We ran RPBE on C segregant at the Σ3 (112)[1-10] STGB in bcc Ta (one solute atom per 0.80 nm²) (remark: the same calculation in r2SCAN missed its lab check) and found that its segregation energy from an interstitial site in bulk Ta (negative if bound) (most stable site) is -0.48 eV.